First-principles data

When a (001)-oriented surface of As2 Mn1 Rb1 Zn1 (I-4m2) is calculated with r²SCAN, the work function is 1.69 eV.
We ran r²SCAN on Fe2Co4ZnAl (P4/mmm) and found that its shear modulus is 98 GPa and its Young's modulus is 249 GPa.
When Mn1 N2 Zn1 (P3m1) is calculated with r²SCAN, the density is 6.23 g/cm³, the energy above competing phases is 22 meV/atom and the cohesive energy is 3.85 eV/atom.
When a (0001)-oriented surface of Bi1 Te1 (R-3m) is calculated with r²SCAN, the surface energy is 0.05 J/m².
When Mn2FeRh3PdIn (Pmn21) is calculated with r²SCAN, the bulk modulus is 174 GPa.
When PbSnSe2 (Cm) is calculated with vdW-DF3-opt2, the energy of formation is -0.49 eV per atom.
When a (100)-oriented surface of Hf3 N1 Re2 (P4132) is calculated with r²SCAN, the surface energy is 2.51 J/m².
We ran r2SCAN+rVV10 on Al1 Cl8 Ta1 (C2/m) and found that its net moment is 0.00 μB per atom.
When O8 Te1 Zr3 (Pca21) is calculated with r²SCAN, the energy of formation is -3.05 eV per atom.
When a (0001)-oriented surface of Ge10 Mo1 Na1 Se4 Te8 (P3m1) is calculated with r2SCAN+rVV10, the surface energy is 0.33 J/m².
We ran r²SCAN on Be1 Cd3 O4 (Pnma) and found that its volume is 13.3 Å³ per atom.
When Ac6 I6 O5 (Pmm2) is calculated with rev-vdW-DF2, the volume is 29.2 Å³ per atom.